Simulation summary

crystal; space group; case; method; remark; result
Nb₂Ta₅N₇; P6̄m2, no. 187; substitutional vanadium on the Nb site, x_V = 12.5%; SG4; -; calculated HOMO-LUMO energy gap ΔEHL 0.000 eV
(101̄0) Pt₂CoRh surface; R3̄m, no. 166; 7.8 Å thick film; PBEsol; -; "density of electronic states g(E) within roughly 0.2 eV on either side of the Fermi level 1.497 states/eV per atom; spin polarization near the Fermi level -15.02 %; maximum local spin moment 2.027 Bohr magnetons"
Zn₂HgMgCd₄Te₈; Imm2, no. 44; -; r2SCAN; -; electron band mass 0.09 m₀
Ag3Bi3ZrS8; R-3m; -; MACE-MPA-0 (machine-learned potential); -; E_f -0.49 eV per atom
Al₁₂Mo; Im3̄, no. 204; -; r2SCAN+SOC; doubtful; density of electronic states g(E) within roughly 0.4 eV on either side of the Fermi level 0.299 states/eV per atom
PtRh3Ni2Al6; I4mm; -; SevenNet-0 (machine-learned potential); -; bulk modulus B0 166 GPa
(001) SnSrF₆ surface; Fm3̄m, no. 225; 13.1 Å thick film; PBEsol; -; electron affinity χ 3.84 eV
NbRh2Zn; I4/mmm; (100) surface, 6.1 Å film; PBEsol; -; surface formation energy 2.56 J m⁻²
(100) Ag₂S₃ surface; Fdd2, no. 43; 6.0 Å thick film; HISS; -; ionization potential (IP) 6.60 eV
BaPb3; -; (0001) film, about 14 Å thick, with In for the outermost Pb; HISS; -; calculated band gap 0.00 eV
AlZn₄Sr₂Ge₃; P4̄m2, no. 115; neutral Al(Zn) (site 1 of 3), supercell size: 30 atoms, reference: pure elements; AM05; doubtful: it includes the strain energy of another functional's geometry; formation energy E_f -0.05 eV
Zr5Si3N; P63/mcm; -; r2SCAN+SOC; -; density of electronic states g(E) within roughly 0.4 eV on either side of the Fermi level 0.411 states/eV per atom
Pt2Sn3; P63/mmc; Ag substituting for Sn (10-fold site), 5.56% Ag; HISS; -; density of electronic states g(E) within roughly 0.4 eV on either side of the Fermi level 0.254 states/eV per atom
(110) PtMgAs surface; F4̄3m, no. 216; 8.6 Å thick film; LDA; -; calculated band gap 0.00 eV
Hf₂Si (dihafnium silicide); I4/mcm, no. 140; Zn(Si), site fraction 1/8; PBEsol; -; density of electronic states g(E) within roughly 0.4 eV on either side of the Fermi level 0.622 states/eV per atom
Mg2ZrO4; Fd-3m; neutral Mg vacancy, 28-atom cell; LDA; -; "calculated largest gap near EF 3.999 eV; calculated HOMO-LUMO energy gap ΔEHL 0.000 eV"